## Zr5C4N (space group Immm)
r2SCAN+D3(BJ)-ATM results
volume: 12.8 Å³ per atom